DFT results

Crystal  Space group  System  Theory  Result
cubic ZrIrP  F-43m, no. 216  -  PET-OMAD-S (machine-learned potential)  enthalpy of formation -0.91 eV/atom
monoclinic Ir4Cd4AlB  C2/m, no. 12  in the Ir4In4AlB lattice  r²SCAN  density of states N(E) averaged over approximately EF ± 0.2 eV 0.330 states/eV per atom